crystal & symmetry & method & result \\
\hline
MgB$_{2}$S$_{4}$O$_{16}$ & C2/c & r²SCAN & formation energy relative to the convex hull 0.0 meV per atom; atomisation energy per atom 4.87 eV/atom; D$_{calc}$ 2.63 g/cc \\
LuFeC$_{2}$ & Amm2 & r²SCAN & mean Bader effective charge Q$_{B}$ of Lu 1.82 e; mean Bader effective charge Q$_{B}$ of Fe 0.36 e; mean Bader effective charge Q$_{B}$ of C -1.09 e \\
CaLaGa$_{2}$ & Fm$\bar{3}$m & r²SCAN & interband part of Im ε(ω) at a photon energy of 0.5 eV 9.8; interband part of Im ε(ω) at a photon energy of 0.75 eV 19; interband part of Im ε(ω) at a photon energy of 1 eV 16; interband part of Im ε(ω) at a photon energy of 1.25 eV 16; interband part of Im ε(ω) at a photon energy of 1.5 eV 26; interband part of Im ε(ω) at a photon energy of 2 eV 31 \\
BaLaRh$_{2}$In$_{4}$ & Amm2 & r²SCAN & heat of formation -0.66 eV/atom \\
RbBe$_{2}$RhF$_{8}$ & R$\bar{3}$m & r²SCAN & electron effective mass in the ab plane 11 m_e \\
Fr$_{2}$MnV$_{2}$O$_{6}$Br$_{2}$ & Cmm2 & r²SCAN+U & maximum sphere-projected spin moment 4.06 Bohr magnetons \\
Sc$_{6}$RhPd$_{5}$ & Cmmm & r²SCAN & ħω_p (intraband, unscreened) 6.06 eV; minimum unscreened plasma energy over polarizations 5.94 eV; lowest bulk plasmon energy 10.89 eV; −ε$_{1}$/ε$_{2}$ at 633 nm 0.71; total solar absorptance of an opaque surface 37 %; daylight transmittance of a 10 nm film 56 % \\
Sr$_{5}$LaIn$_{6}$ & Cmmm & r²SCAN & optical absorption per unit volume of a small spherical particle in water between 400 and 700 nm 24 μm²/μm³; optical absorption per unit volume of a small spherical particle in water between 700 and 1350 nm 6.8 μm²/μm³ \\